Calculated properties

formula; functional; remark; harmonic free energy of adsorption at 10 Pa (200 °C) [eV]; harmonic free energy of adsorption at 10 Pa (300 °C) [eV]; harmonic free energy of adsorption at 10 Pa (400 °C) [eV]
Al(CH3)3/Mo(111) adsorption system; r2SCAN+rVV10//rev-vdW-DF2; "the same calculation in rev-vdW-DF2 missed its lab check on binding energies; some starts fell apart, so it may be short-lived"; -2.14; -1.83; -1.53
Al(C2H5)2Cl/θ-CuAl2(001) (Al-terminated); optB88-vdW//rev-vdW-DF2; the same calculation in rev-vdW-DF2 missed its lab check on binding energies; -0.24; 0.02; 0.29